{"formula": "phosphorus at the [1-10] tilt Σ11 (113) symmetric coincidence-site-lattice grain boundary in FCC Ir", "case": "solute in its most stable interstitial site, area per solute 0.86 nm²", "xc": "r2SCAN", "remark": "this method missed its lab check", "segregation energy from a substitutional site in bulk Ir (negative if bound) [eV]": -0.41}